{"formula": "cubic AlMn2Nb", "sg": "Fm-3m", "xc": "LAK", "net magnetic moment [μB per atom]": 1.39}
{"formula": "cubic AlV3", "sg": "Pm-3n", "xc": "AM05", "net magnetic moment [μB per atom]": 0.21}
{"formula": "Mn3CuZn4", "sg": "Cmmm", "xc": "GGA-PBEsol", "net magnetic moment [μB per atom]": 1.03}
{"formula": "orthorhombic MoO8Ti2V", "sg": "Cmm2", "xc": "GGA-PBEsol", "net magnetic moment [μB per atom]": 0.24}